Relaxed structures from a DFT study of these cases:
- a layer of atomic H on the ferromagnetic Ni(111) surface; 14.7 H atoms/nm²
- subsurface interstitial H under the ferromagnetic Ni(111) surface
- inward diffusion of H at the ferromagnetic Ni(111) surface
- outward diffusion of H at the ferromagnetic Ni(111) surface
- the transition state for diffusion of H into the ferromagnetic Ni(111) surface

They can include metastable forms, forms that only their symmetry keeps from distorting, and reference structures, such as a clean host or a free molecule. Many lattices were held, and may come from another functional. Learned potentials proposed many of the starting structures, and made any amorphous part.

A slab (7 H and 54 Ni atoms, net moment 26.6 μB), relaxed in rev-vdW-DF2 with the first 18 atoms held:
61
Lattice="7.4071 0 0 -3.7035 6.4147 0 0 0 23.6" pbc="T T F"
Ni 0 1.425 5.5
Ni 2.469 1.425 5.5
Ni 4.938 1.425 5.5
Ni -1.234 3.564 5.5
Ni 1.234 3.564 5.5
Ni 3.703 3.564 5.5
Ni -2.469 5.702 5.5
Ni 0 5.702 5.5
Ni 2.469 5.702 5.5
Ni 1.234 0.713 7.516
Ni 3.704 0.713 7.516
Ni 6.172 0.713 7.516
Ni 0 2.851 7.516
Ni 2.469 2.851 7.516
Ni 4.938 2.851 7.516
Ni -1.234 4.989 7.516
Ni 1.234 4.989 7.516
Ni 3.704 4.989 7.516
Ni 0 0 9.533
Ni 2.469 0 9.531
Ni 4.938 0 9.533
Ni -1.235 2.138 9.533
Ni 1.234 2.138 9.534
Ni 3.704 2.138 9.534
Ni -2.469 4.277 9.531
Ni 0 4.277 9.531
Ni 2.469 4.277 9.534
Ni -0.001 1.425 11.555
Ni 2.469 1.424 11.552
Ni 4.939 1.425 11.555
Ni -1.234 3.562 11.552
Ni 1.233 3.564 11.552
Ni 3.705 3.564 11.552
Ni -2.47 5.703 11.552
Ni 0.001 5.703 11.552
Ni 2.469 5.703 11.555
Ni 1.232 0.712 13.575
Ni 3.705 0.711 13.574
Ni 6.172 0.713 13.581
Ni -0.003 2.85 13.575
Ni 2.469 2.851 13.561
Ni 4.94 2.85 13.575
Ni -1.235 4.989 13.56
Ni 1.234 4.992 13.575
Ni 3.704 4.992 13.575
Ni 2.469 0.002 15.597
Ni -1.235 2.145 15.639
Ni 1.251 2.148 15.593
Ni 3.686 2.148 15.593
Ni 0.002 4.275 15.598
Ni 2.468 4.257 15.593
Ni 4.936 4.275 15.598
Ni -3.698 6.412 15.639
Ni 1.228 6.412 15.639
H 0.032 1.444 16.499
H 4.905 1.444 16.499
H 2.468 2.85 16.534
H -1.235 3.56 16.499
H -2.472 5.703 16.499
H 0.002 5.703 16.499
H 2.469 5.664 16.499

A slab (7 H and 54 Ni atoms, net moment 26.6 μB), relaxed in rev-vdW-DF2 with the first 18 atoms held:
61
Lattice="7.4071 0 0 -3.7035 6.4147 0 0 0 23.6" pbc="T T F"
Ni 0 1.425 5.5
Ni 2.469 1.425 5.5
Ni 4.938 1.425 5.5
Ni -1.234 3.564 5.5
Ni 1.234 3.564 5.5
Ni 3.703 3.564 5.5
Ni -2.469 5.702 5.5
Ni 0 5.702 5.5
Ni 2.469 5.702 5.5
Ni 1.234 0.713 7.516
Ni 3.704 0.713 7.516
Ni 6.172 0.713 7.516
Ni 0 2.851 7.516
Ni 2.469 2.851 7.516
Ni 4.938 2.851 7.516
Ni -1.234 4.989 7.516
Ni 1.234 4.989 7.516
Ni 3.704 4.989 7.516
Ni 0 0 9.532
Ni 2.469 0 9.532
Ni 4.938 0.002 9.533
Ni 1.234 2.138 9.533
Ni 3.705 2.137 9.533
Ni 6.171 2.138 9.533
Ni -2.469 4.277 9.532
Ni 0 4.276 9.533
Ni 2.469 4.276 9.533
Ni -0.001 1.426 11.551
Ni 2.469 1.426 11.552
Ni 4.938 1.425 11.561
Ni -1.234 3.563 11.551
Ni 1.234 3.564 11.554
Ni 3.703 3.563 11.551
Ni -2.469 5.702 11.554
Ni 0 5.702 11.551
Ni 2.468 5.702 11.551
Ni 1.234 0.708 13.568
Ni 3.707 0.715 13.576
Ni 6.168 0.715 13.576
Ni 4.938 2.846 13.576
Ni -0.001 2.851 13.573
Ni 2.469 2.851 13.573
Ni -1.239 4.991 13.568
Ni 1.234 4.989 13.573
Ni 3.707 4.991 13.568
Ni -1.225 2.144 15.64
Ni 1.234 2.14 15.589
Ni 3.692 2.144 15.64
Ni -2.47 4.29 15.6
Ni 0.001 4.275 15.589
Ni 2.466 4.275 15.589
Ni -3.692 6.408 15.6
Ni -1.247 6.407 15.599
Ni 1.233 6.402 15.64
H 0.029 1.428 16.496
H 2.438 1.428 16.496
H 4.937 1.425 16.496
H -1.217 3.587 16.496
H 3.685 3.587 16.496
H -0.012 5.673 16.496
H 2.48 5.673 16.496

A slab (7 H and 54 Ni atoms, net moment 26.8 μB), relaxed in rev-vdW-DF2 with the first 18 atoms held:
61
Lattice="7.4071 0 0 -3.7035 6.4147 0 0 0 23.6" pbc="T T F"
Ni 0 1.425 5.5
Ni 2.469 1.425 5.5
Ni 4.938 1.425 5.5
Ni -1.234 3.564 5.5
Ni 1.234 3.564 5.5
Ni 3.703 3.564 5.5
Ni -2.469 5.702 5.5
Ni 0 5.702 5.5
Ni 2.469 5.702 5.5
Ni 1.234 0.713 7.516
Ni 3.704 0.713 7.516
Ni 6.172 0.713 7.516
Ni 0 2.851 7.516
Ni 2.469 2.851 7.516
Ni 4.938 2.851 7.516
Ni -1.234 4.989 7.516
Ni 1.234 4.989 7.516
Ni 3.704 4.989 7.516
Ni 0.001 0 9.531
Ni 2.469 0 9.534
Ni 4.937 0 9.531
Ni -1.235 2.138 9.534
Ni 1.235 2.138 9.534
Ni 3.703 2.138 9.534
Ni -2.469 4.277 9.534
Ni 0 4.277 9.534
Ni 2.469 4.275 9.531
Ni 2.469 5.702 11.545
Ni 0.001 1.425 11.554
Ni 2.469 1.425 11.559
Ni 4.936 1.425 11.554
Ni -1.235 3.564 11.553
Ni 1.235 3.562 11.554
Ni 3.702 3.562 11.554
Ni -2.469 5.703 11.554
Ni -0.001 5.703 11.554
Ni 1.236 0.714 13.58
Ni 3.702 0.713 13.579
Ni 6.172 0.715 13.562
Ni 0.003 2.849 13.569
Ni 2.469 2.849 13.579
Ni 4.934 2.849 13.569
Ni -1.235 4.993 13.569
Ni 1.232 4.988 13.562
Ni 3.705 4.988 13.562
Ni 6.172 2.136 15.603
Ni 0.001 4.276 15.603
Ni 2.469 4.287 15.588
Ni 4.937 4.276 15.602
Ni 1.244 6.408 15.588
Ni 3.694 6.409 15.588
Ni 1.231 2.14 15.659
Ni 3.707 2.139 15.659
Ni -1.235 6.41 15.659
H 1.196 0.69 16.518
H 3.741 0.689 16.518
H 0 2.85 16.511
H 4.937 2.849 16.511
H 2.468 2.893 16.519
H -1.235 4.989 16.511
H 2.469 5.701 16.515

A slab (7 H and 54 Ni atoms, net moment 26.7 μB), relaxed in rev-vdW-DF2 with the first 18 atoms held:
61
Lattice="7.4071 0 0 -3.7035 6.4147 0 0 0 23.6" pbc="T T F"
Ni 0 1.425 5.5
Ni 2.469 1.425 5.5
Ni 4.938 1.425 5.5
Ni -1.234 3.564 5.5
Ni 1.234 3.564 5.5
Ni 3.703 3.564 5.5
Ni -2.469 5.702 5.5
Ni 0 5.702 5.5
Ni 2.469 5.702 5.5
Ni 1.234 0.713 7.516
Ni 3.704 0.713 7.516
Ni 6.172 0.713 7.516
Ni 0 2.851 7.516
Ni 2.469 2.851 7.516
Ni 4.938 2.851 7.516
Ni -1.234 4.989 7.516
Ni 1.234 4.989 7.516
Ni 3.704 4.989 7.516
Ni 0 0.001 9.53
Ni -1.234 2.137 9.532
Ni 1.235 2.137 9.535
Ni 3.704 2.135 9.532
Ni -2.469 4.275 9.531
Ni 0 4.275 9.531
Ni 2.469 4.276 9.533
Ni -1.234 6.414 9.529
Ni 1.235 6.413 9.528
Ni 2.469 1.421 11.549
Ni 4.939 1.42 11.547
Ni -1.235 3.56 11.545
Ni 1.235 3.562 11.548
Ni 3.704 3.555 11.544
Ni -2.472 5.705 11.54
Ni 0.002 5.701 11.541
Ni 2.472 5.703 11.545
Ni 0 1.425 11.552
Ni -1.24 4.993 13.536
Ni 3.703 4.98 13.545
Ni 1.23 0.717 13.576
Ni 3.705 0.706 13.563
Ni 6.177 0.71 13.572
Ni 2.463 2.839 13.564
Ni 4.947 2.836 13.565
Ni -0.001 2.852 13.566
Ni 1.244 4.997 13.552
Ni -0.006 4.315 15.547
Ni 4.948 4.255 15.538
Ni 2.462 0.003 15.587
Ni 4.935 0.012 15.637
Ni 3.696 2.149 15.58
Ni 2.47 4.252 15.576
Ni 3.711 6.364 15.608
Ni -1.217 2.151 15.655
Ni 1.221 2.159 15.666
H 0.03 1.279 16.499
H 4.909 1.485 16.509
H 2.507 2.836 16.53
H -0.067 3.061 16.527
H -2.456 5.664 16.474
H -0.012 5.711 16.493
H 2.465 5.656 16.484

A slab (7 H and 54 Ni atoms, net moment 26.7 μB), relaxed in rev-vdW-DF2 with the first 18 atoms held:
61
Lattice="7.4071 0 0 -3.7035 6.4147 0 0 0 23.6" pbc="T T F"
Ni 0 1.425 5.5
Ni 2.469 1.425 5.5
Ni 4.938 1.425 5.5
Ni -1.234 3.564 5.5
Ni 1.234 3.564 5.5
Ni 3.703 3.564 5.5
Ni -2.469 5.702 5.5
Ni 0 5.702 5.5
Ni 2.469 5.702 5.5
Ni 1.234 0.713 7.516
Ni 3.704 0.713 7.516
Ni 6.172 0.713 7.516
Ni 0 2.851 7.516
Ni 2.469 2.851 7.516
Ni 4.938 2.851 7.516
Ni -1.234 4.989 7.516
Ni 1.234 4.989 7.516
Ni 3.704 4.989 7.516
Ni 2.469 0.002 9.531
Ni 1.234 2.137 9.536
Ni 3.703 2.137 9.536
Ni 6.172 2.136 9.534
Ni -2.469 4.276 9.532
Ni 0 4.277 9.532
Ni 2.469 4.277 9.532
Ni 1.234 6.414 9.531
Ni 3.703 6.414 9.531
Ni -1.235 3.556 11.549
Ni -2.466 5.705 11.549
Ni -0.003 5.705 11.549
Ni 0 1.423 11.556
Ni 2.469 1.427 11.56
Ni 4.937 1.422 11.556
Ni 1.233 3.563 11.552
Ni 3.704 3.563 11.552
Ni 2.469 5.702 11.553
Ni 1.237 0.714 13.586
Ni 3.699 0.714 13.586
Ni 6.172 0.707 13.58
Ni 0.006 2.841 13.577
Ni 4.93 2.841 13.577
Ni 2.468 2.856 13.575
Ni -1.235 4.981 13.552
Ni 1.229 5.001 13.559
Ni 3.708 5.001 13.558
Ni -1.236 2.168 15.594
Ni 0 4.259 15.554
Ni 2.469 4.314 15.561
Ni 4.937 4.259 15.553
Ni -1.236 6.358 15.621
Ni 0.004 0.011 15.655
Ni 4.932 0.011 15.656
Ni 1.254 2.164 15.66
Ni 3.682 2.165 15.659
H 2.467 1.293 16.488
H -0.012 1.506 16.512
H 4.946 1.507 16.513
H -2.473 5.644 16.5
H 0.001 5.645 16.5
H 2.468 5.688 16.518
H 2.448 3.069 16.553

A slab (7 H and 54 Ni atoms, net moment 26.8 μB), relaxed in rev-vdW-DF2 with the first 18 atoms held:
61
Lattice="7.4071 0 0 -3.7035 6.4147 0 0 0 23.6" pbc="T T F"
Ni 0 1.425 5.5
Ni 2.469 1.425 5.5
Ni 4.938 1.425 5.5
Ni -1.234 3.564 5.5
Ni 1.234 3.564 5.5
Ni 3.703 3.564 5.5
Ni -2.469 5.702 5.5
Ni 0 5.702 5.5
Ni 2.469 5.702 5.5
Ni 1.234 0.713 7.516
Ni 3.704 0.713 7.516
Ni 6.172 0.713 7.516
Ni 0 2.851 7.516
Ni 2.469 2.851 7.516
Ni 4.938 2.851 7.516
Ni -1.234 4.989 7.516
Ni 1.234 4.989 7.516
Ni 3.704 4.989 7.516
Ni 2.468 0 9.529
Ni -1.233 2.138 9.531
Ni 1.233 2.139 9.533
Ni 3.704 2.139 9.531
Ni -2.469 4.277 9.532
Ni 0.001 4.276 9.528
Ni 2.47 4.279 9.535
Ni 1.237 6.414 9.529
Ni 3.703 6.414 9.534
Ni 2.461 1.429 11.539
Ni 4.942 1.427 11.539
Ni -1.233 3.561 11.543
Ni 1.235 3.565 11.548
Ni 0 5.697 11.535
Ni 0 1.423 11.552
Ni 3.705 3.563 11.55
Ni -2.469 5.703 11.552
Ni 2.469 5.703 11.56
Ni 3.7 0.713 13.497
Ni 1.228 0.709 13.579
Ni 6.174 0.709 13.579
Ni 0.001 2.848 13.562
Ni 2.469 2.859 13.563
Ni 4.947 2.852 13.564
Ni -1.234 4.984 13.552
Ni 1.238 4.995 13.569
Ni 3.701 4.996 13.572
H 3.663 0.744 15.113
Ni -1.22 2.17 15.6
Ni 1.247 2.156 15.59
Ni -2.462 4.27 15.562
Ni -0.006 4.255 15.56
Ni 2.46 4.276 15.606
Ni 7.404 0.001 15.666
Ni 3.714 2.242 15.666
Ni -1.288 6.352 15.679
Ni 1.251 6.404 15.742
H 0.031 1.481 16.5
H 4.966 1.546 16.548
H -0.022 5.618 16.547
H 2.437 2.875 16.559
H -2.509 5.652 16.554
H 2.487 5.659 16.561

A slab (7 H and 54 Ni atoms, net moment 26.7 μB), relaxed in rev-vdW-DF2 with the first 18 atoms held:
61
Lattice="7.4071 0 0 -3.7035 6.4147 0 0 0 23.6" pbc="T T F"
Ni 0 1.425 5.5
Ni 2.469 1.425 5.5
Ni 4.938 1.425 5.5
Ni -1.234 3.564 5.5
Ni 1.234 3.564 5.5
Ni 3.703 3.564 5.5
Ni -2.469 5.702 5.5
Ni 0 5.702 5.5
Ni 2.469 5.702 5.5
Ni 1.234 0.713 7.516
Ni 3.704 0.713 7.516
Ni 6.172 0.713 7.516
Ni 0 2.851 7.516
Ni 2.469 2.851 7.516
Ni 4.938 2.851 7.516
Ni -1.234 4.989 7.516
Ni 1.234 4.989 7.516
Ni 3.704 4.989 7.516
Ni 2.469 -0.001 9.531
Ni -1.235 2.138 9.532
Ni 1.234 2.137 9.526
Ni 3.704 2.138 9.533
Ni -2.469 4.277 9.534
Ni 0 4.277 9.53
Ni 2.47 4.278 9.532
Ni 1.235 6.414 9.531
Ni 3.703 6.413 9.531
Ni 0.005 1.426 11.541
Ni 2.464 1.426 11.542
Ni 4.938 1.426 11.545
Ni -1.234 3.562 11.549
Ni 1.234 3.557 11.536
Ni -0.002 5.701 11.543
Ni 2.471 5.7 11.55
Ni 3.703 3.563 11.55
Ni -2.469 5.703 11.552
Ni 1.237 4.942 13.548
Ni 1.233 0.709 13.579
Ni 3.662 0.736 13.56
Ni 6.216 0.733 13.558
Ni -0.004 2.85 13.568
Ni 2.47 2.852 13.563
Ni 4.939 2.854 13.57
Ni -1.239 4.986 13.561
Ni 3.706 4.991 13.574
H 1.235 6.411 14.272
Ni -1.238 2.17 15.614
Ni 1.242 2.154 15.586
Ni 3.691 2.16 15.608
Ni -2.463 4.268 15.567
Ni -0.013 4.266 15.578
Ni 2.468 4.262 15.615
Ni -1.238 6.403 15.619
Ni 0.005 0 15.672
Ni 4.926 0.008 15.881
H 0.02 1.485 16.502
H 2.454 2.848 16.537
H -2.46 5.684 16.507
H 4.915 1.559 16.57
H -0.071 5.648 16.572
H 2.52 5.635 16.581

A slab (7 H and 54 Ni atoms, net moment 26.6 μB), relaxed in rev-vdW-DF2 with the first 18 atoms held:
61
Lattice="7.4071 0 0 -3.7035 6.4147 0 0 0 23.6" pbc="T T F"
Ni 0 1.425 5.5
Ni 2.469 1.425 5.5
Ni 4.938 1.425 5.5
Ni -1.234 3.564 5.5
Ni 1.234 3.564 5.5
Ni 3.703 3.564 5.5
Ni -2.469 5.702 5.5
Ni 0 5.702 5.5
Ni 2.469 5.702 5.5
Ni 1.234 0.713 7.516
Ni 3.704 0.713 7.516
Ni 6.172 0.713 7.516
Ni 0 2.851 7.516
Ni 2.469 2.851 7.516
Ni 4.938 2.851 7.516
Ni -1.234 4.989 7.516
Ni 1.234 4.989 7.516
Ni 3.704 4.989 7.516
Ni 2.469 0 9.53
Ni 4.939 0 9.531
Ni 7.406 0 9.532
Ni -1.234 2.137 9.532
Ni 1.234 2.137 9.534
Ni 3.704 2.137 9.532
Ni -2.469 4.277 9.529
Ni 0 4.277 9.529
Ni 2.468 4.279 9.531
Ni 2.47 1.423 11.548
Ni 4.937 1.424 11.548
Ni -1.234 3.563 11.542
Ni 1.233 3.565 11.543
Ni 3.704 3.563 11.537
Ni -2.468 5.703 11.545
Ni 0.001 5.703 11.542
Ni 0 1.424 11.553
Ni 2.467 5.703 11.552
Ni 2.445 2.838 13.545
Ni -1.227 4.993 13.548
Ni 1.234 0.71 13.576
Ni 3.704 0.703 13.57
Ni 6.17 0.708 13.579
Ni -0.002 2.849 13.565
Ni 4.961 2.837 13.551
Ni 1.231 5 13.563
Ni 3.7 5.021 13.552
H 3.712 3.571 14.651
Ni 1.228 2.142 15.599
Ni 3.682 2.122 15.626
Ni -1.229 2.155 15.605
Ni -2.425 4.277 15.598
Ni -0.006 4.261 15.56
Ni 2.438 4.264 15.635
Ni -1.235 6.401 15.602
Ni 0.005 0.003 15.662
Ni 1.227 6.413 15.657
H 0.012 1.475 16.514
H 4.926 1.477 16.511
H 2.442 2.833 16.549
H -2.456 5.692 16.513
H -0.014 5.676 16.496
H 2.467 5.676 16.521

A slab (7 H and 54 Ni atoms, net moment 26.8 μB), relaxed in rev-vdW-DF2 with the first 18 atoms held:
61
Lattice="7.4071 0 0 -3.7035 6.4147 0 0 0 23.6" pbc="T T F"
Ni 0 1.425 5.5
Ni 2.469 1.425 5.5
Ni 4.938 1.425 5.5
Ni -1.234 3.564 5.5
Ni 1.234 3.564 5.5
Ni 3.703 3.564 5.5
Ni -2.469 5.702 5.5
Ni 0 5.702 5.5
Ni 2.469 5.702 5.5
Ni 1.234 0.713 7.516
Ni 3.704 0.713 7.516
Ni 6.172 0.713 7.516
Ni 0 2.851 7.516
Ni 2.469 2.851 7.516
Ni 4.938 2.851 7.516
Ni -1.234 4.989 7.516
Ni 1.234 4.989 7.516
Ni 3.704 4.989 7.516
Ni 4.939 0 9.539
Ni -1.236 2.14 9.534
Ni 1.234 2.138 9.528
Ni 3.705 2.14 9.536
Ni -2.469 4.278 9.531
Ni -0.002 4.278 9.533
Ni 2.471 4.279 9.534
Ni -1.235 6.414 9.534
Ni 3.703 6.413 9.534
Ni -0.026 1.411 11.545
Ni 2.493 1.412 11.546
Ni 1.233 3.593 11.542
Ni 4.937 1.426 11.567
Ni -1.243 3.568 11.555
Ni 3.711 3.57 11.556
Ni -2.47 5.695 11.558
Ni -0.001 5.703 11.565
Ni 2.468 5.703 11.571
H 1.229 2.135 12.578
Ni 1.231 0.686 13.623
Ni 3.712 0.708 13.604
Ni 6.161 0.705 13.604
Ni 4.938 2.849 13.584
Ni -0.028 2.865 13.612
Ni 2.492 2.869 13.606
Ni -1.234 4.992 13.574
Ni 1.235 5.007 13.598
Ni 3.698 4.998 13.587
Ni -1.24 2.164 15.628
Ni 1.243 2.157 15.636
Ni 3.692 2.155 15.621
Ni -2.463 4.266 15.58
Ni -0.01 4.27 15.595
Ni 2.466 4.266 15.627
Ni -1.235 6.404 15.631
Ni 0.002 0.002 15.683
Ni 4.927 0.003 15.692
H 0.013 1.483 16.529
H 4.916 1.485 16.533
H -2.461 5.679 16.521
H -0.015 5.685 16.536
H 2.466 5.671 16.543
H 2.469 2.857 16.562

A slab (7 H and 54 Ni atoms, net moment 26.7 μB), relaxed in rev-vdW-DF2 with the first 18 atoms held:
61
Lattice="7.4071 0 0 -3.7035 6.4147 0 0 0 23.6" pbc="T T F"
Ni 0 1.425 5.5
Ni 2.469 1.425 5.5
Ni 4.938 1.425 5.5
Ni -1.234 3.564 5.5
Ni 1.234 3.564 5.5
Ni 3.703 3.564 5.5
Ni -2.469 5.702 5.5
Ni 0 5.702 5.5
Ni 2.469 5.702 5.5
Ni 1.234 0.713 7.516
Ni 3.704 0.713 7.516
Ni 6.172 0.713 7.516
Ni 0 2.851 7.516
Ni 2.469 2.851 7.516
Ni 4.938 2.851 7.516
Ni -1.234 4.989 7.516
Ni 1.234 4.989 7.516
Ni 3.704 4.989 7.516
Ni 2.465 0 9.532
Ni 7.406 0 9.541
Ni -1.23 2.141 9.528
Ni 1.229 2.141 9.529
Ni 3.704 2.142 9.534
Ni -2.469 4.278 9.539
Ni 0 4.272 9.526
Ni 2.469 4.279 9.541
Ni 1.238 6.413 9.532
Ni 2.408 1.461 11.543
Ni 4.998 1.46 11.543
Ni 0 5.633 11.539
Ni 0 1.424 11.567
Ni -1.235 3.563 11.563
Ni 1.234 3.565 11.563
Ni 3.704 3.572 11.569
Ni -2.476 5.7 11.571
Ni 2.475 5.699 11.577
H 3.703 0.713 12.132
Ni 1.227 0.709 13.612
Ni 6.18 0.706 13.611
Ni -0.002 2.851 13.587
Ni 2.469 2.86 13.597
Ni 4.94 2.857 13.604
Ni -1.24 4.986 13.593
Ni 1.242 4.992 13.604
Ni 3.701 4.995 13.601
Ni 3.706 0.712 13.721
Ni -1.237 2.166 15.626
Ni 1.244 2.156 15.62
Ni -2.464 4.268 15.603
Ni -0.011 4.267 15.593
Ni 2.467 4.266 15.636
Ni 0.004 0 15.693
Ni 4.933 0 15.719
Ni 3.691 2.166 15.661
Ni -1.244 6.4 15.67
H 0.018 1.486 16.526
H 4.929 1.491 16.547
H -0.014 5.672 16.549
H 2.451 2.864 16.577
H -2.471 5.677 16.554
H 2.475 5.665 16.56

A slab (7 H and 54 Ni atoms, net moment 26.7 μB), relaxed in rev-vdW-DF2 with the first 18 atoms held:
61
Lattice="7.4071 0 0 -3.7035 6.4147 0 0 0 23.6" pbc="T T F"
Ni 0 1.425 5.5
Ni 2.469 1.425 5.5
Ni 4.938 1.425 5.5
Ni -1.234 3.564 5.5
Ni 1.234 3.564 5.5
Ni 3.703 3.564 5.5
Ni -2.469 5.702 5.5
Ni 0 5.702 5.5
Ni 2.469 5.702 5.5
Ni 1.234 0.713 7.516
Ni 3.704 0.713 7.516
Ni 6.172 0.713 7.516
Ni 0 2.851 7.516
Ni 2.469 2.851 7.516
Ni 4.938 2.851 7.516
Ni -1.234 4.989 7.516
Ni 1.234 4.989 7.516
Ni 3.704 4.989 7.516
Ni 2.469 0.001 9.525
Ni 4.94 0.001 9.534
Ni 7.405 0.001 9.534
Ni -1.235 2.138 9.533
Ni 1.232 2.139 9.535
Ni 3.706 2.139 9.535
Ni -2.468 4.275 9.532
Ni -0.001 4.275 9.532
Ni 2.469 4.279 9.539
Ni 2.469 1.455 11.544
Ni -2.494 5.689 11.542
Ni 0.025 5.689 11.542
Ni -0.008 1.429 11.559
Ni 4.945 1.429 11.559
Ni -1.234 3.553 11.554
Ni 1.232 3.565 11.562
Ni 3.705 3.565 11.562
Ni 2.469 5.704 11.571
H 2.466 0.004 12.576
Ni 1.21 0.725 13.62
Ni 3.727 0.726 13.62
Ni 6.172 0.708 13.592
Ni 0 2.851 13.584
Ni 2.469 2.863 13.587
Ni 4.937 2.851 13.584
Ni -1.235 4.961 13.601
Ni 1.245 4.991 13.597
Ni 3.693 4.99 13.597
Ni -1.236 2.165 15.612
Ni 1.245 2.157 15.62
Ni 3.691 2.157 15.621
Ni -0.006 4.265 15.595
Ni 2.468 4.264 15.632
Ni 4.942 4.265 15.595
Ni -1.236 6.403 15.645
Ni 0.004 0.002 15.682
Ni 4.932 0.002 15.682
H 0.013 1.49 16.52
H 4.922 1.49 16.52
H -2.462 5.68 16.531
H -0.01 5.679 16.532
H 2.468 5.671 16.543
H 2.467 2.852 16.565

A slab (7 H and 54 Ni atoms, net moment 26.6 μB), relaxed in rev-vdW-DF2 with the first 18 atoms held:
61
Lattice="7.4071 0 0 -3.7035 6.4147 0 0 0 23.6" pbc="T T F"
Ni 0 1.425 5.5
Ni 2.469 1.425 5.5
Ni 4.938 1.425 5.5
Ni -1.234 3.564 5.5
Ni 1.234 3.564 5.5
Ni 3.703 3.564 5.5
Ni -2.469 5.702 5.5
Ni 0 5.702 5.5
Ni 2.469 5.702 5.5
Ni 1.234 0.713 7.516
Ni 3.704 0.713 7.516
Ni 6.172 0.713 7.516
Ni 0 2.851 7.516
Ni 2.469 2.851 7.516
Ni 4.938 2.851 7.516
Ni -1.234 4.989 7.516
Ni 1.234 4.989 7.516
Ni 3.704 4.989 7.516
Ni 7.406 0 9.534
Ni -1.234 2.138 9.531
Ni 1.234 2.139 9.532
Ni 3.704 2.138 9.531
Ni -2.468 4.277 9.53
Ni 0 4.278 9.53
Ni 2.468 4.279 9.533
Ni -1.233 6.414 9.531
Ni 1.236 6.413 9.532
Ni 0 1.426 11.549
Ni 2.469 1.426 11.539
Ni 4.939 1.425 11.544
Ni -1.234 3.562 11.542
Ni 1.234 3.564 11.545
Ni 3.704 3.564 11.542
Ni -2.468 5.702 11.544
Ni 0 5.701 11.548
Ni 2.47 5.703 11.559
Ni 1.213 0.7 13.557
Ni 3.726 0.697 13.553
Ni 6.173 0.711 13.578
Ni -0.011 2.858 13.561
Ni 2.468 2.877 13.551
Ni 4.949 2.855 13.553
Ni -1.228 4.978 13.555
Ni 1.235 4.996 13.573
Ni 3.703 4.992 13.569
H 2.457 1.413 14.691
Ni -1.244 2.162 15.602
Ni 1.213 2.162 15.618
Ni 3.727 2.186 15.587
Ni -0.002 4.273 15.611
Ni 2.481 4.279 15.604
Ni 4.942 4.262 15.562
Ni -1.236 6.374 15.629
Ni 4.934 0.016 15.667
Ni 3.704 6.407 15.651
H 0.002 1.447 16.498
H 4.917 1.496 16.517
H 1.27 3.544 16.512
H -2.472 5.672 16.511
H -0.016 5.699 16.523
H 2.481 5.685 16.512

A slab (7 H and 54 Ni atoms, net moment 26.6 μB), relaxed in rev-vdW-DF2 with the first 18 atoms held:
61
Lattice="7.4071 0 0 -3.7035 6.4147 0 0 0 23.6" pbc="T T F"
Ni 0 1.425 5.5
Ni 2.469 1.425 5.5
Ni 4.938 1.425 5.5
Ni -1.234 3.564 5.5
Ni 1.234 3.564 5.5
Ni 3.703 3.564 5.5
Ni -2.469 5.702 5.5
Ni 0 5.702 5.5
Ni 2.469 5.702 5.5
Ni 1.234 0.713 7.516
Ni 3.704 0.713 7.516
Ni 6.172 0.713 7.516
Ni 0 2.851 7.516
Ni 2.469 2.851 7.516
Ni 4.938 2.851 7.516
Ni -1.234 4.989 7.516
Ni 1.234 4.989 7.516
Ni 3.704 4.989 7.516
Ni 2.47 0 9.532
Ni 7.406 0 9.532
Ni -1.234 2.137 9.532
Ni 1.234 2.138 9.533
Ni 3.703 2.137 9.532
Ni -2.469 4.277 9.53
Ni 0 4.278 9.53
Ni 2.468 4.278 9.531
Ni 1.234 6.413 9.531
Ni 0 1.425 11.549
Ni 2.468 1.425 11.548
Ni 4.938 1.424 11.544
Ni -1.235 3.563 11.54
Ni 1.234 3.563 11.544
Ni 3.703 3.563 11.541
Ni -2.469 5.703 11.544
Ni -0.001 5.702 11.55
Ni 2.47 5.702 11.551
Ni 1.234 0.712 13.569
Ni 3.701 0.708 13.565
Ni 6.173 0.709 13.566
Ni 4.937 2.849 13.551
Ni -0.001 2.851 13.56
Ni 2.467 2.851 13.559
Ni -1.232 4.99 13.557
Ni 1.233 4.996 13.56
Ni 3.701 4.991 13.559
Ni 4.938 4.255 15.547
Ni 4.937 0.008 15.643
Ni 1.232 2.148 15.611
Ni -1.243 2.162 15.575
Ni 3.707 2.16 15.574
Ni -0.011 4.271 15.583
Ni 2.478 4.274 15.582
Ni -1.239 6.4 15.628
Ni 3.703 6.402 15.63
H 2.479 1.447 16.463
H -0.013 1.452 16.469
H 4.936 1.499 16.486
H 1.239 3.555 16.48
H -2.472 5.652 16.488
H -0.016 5.68 16.495
H 2.482 5.68 16.497

A slab (7 H and 54 Ni atoms, net moment 26.6 μB), relaxed in rev-vdW-DF2 with the first 18 atoms held:
61
Lattice="7.4071 0 0 -3.7035 6.4147 0 0 0 23.6" pbc="T T F"
Ni 0 1.425 5.5
Ni 2.469 1.425 5.5
Ni 4.938 1.425 5.5
Ni -1.234 3.564 5.5
Ni 1.234 3.564 5.5
Ni 3.703 3.564 5.5
Ni -2.469 5.702 5.5
Ni 0 5.702 5.5
Ni 2.469 5.702 5.5
Ni 1.234 0.713 7.516
Ni 3.704 0.713 7.516
Ni 6.172 0.713 7.516
Ni 0 2.851 7.516
Ni 2.469 2.851 7.516
Ni 4.938 2.851 7.516
Ni -1.234 4.989 7.516
Ni 1.234 4.989 7.516
Ni 3.704 4.989 7.516
Ni -1.235 2.138 9.535
Ni 1.226 2.142 9.522
Ni 3.712 2.142 9.521
Ni -2.468 4.277 9.534
Ni -0.001 4.277 9.533
Ni 2.469 4.279 9.539
Ni -1.234 6.406 9.52
Ni 1.235 6.414 9.538
Ni 3.702 6.414 9.538
Ni 2.469 1.425 11.464
Ni -0.005 1.425 11.556
Ni 4.944 1.425 11.556
Ni -1.235 3.561 11.551
Ni 1.229 3.568 11.551
Ni 3.709 3.568 11.551
Ni -2.471 5.697 11.554
Ni 0.002 5.697 11.554
Ni 2.469 5.702 11.57
H 2.469 1.417 13.061
Ni 1.169 0.672 13.63
Ni 3.769 0.672 13.63
Ni 6.172 0.706 13.595
Ni 4.945 2.85 13.576
Ni -0.008 2.85 13.576
Ni 2.469 2.923 13.607
Ni -1.234 4.98 13.566
Ni 1.239 4.993 13.588
Ni 3.699 4.993 13.587
Ni -1.235 2.16 15.609
Ni 1.242 2.156 15.624
Ni 3.695 2.155 15.624
Ni -2.462 4.265 15.574
Ni -0.008 4.265 15.574
Ni 2.468 4.267 15.64
Ni -1.235 6.398 15.638
Ni 1.233 6.411 15.699
Ni 3.705 6.411 15.699
H 0.014 1.488 16.524
H 4.923 1.488 16.524
H -2.456 5.673 16.527
H -0.014 5.672 16.527
H 2.469 2.847 16.561
H 2.469 5.668 16.565
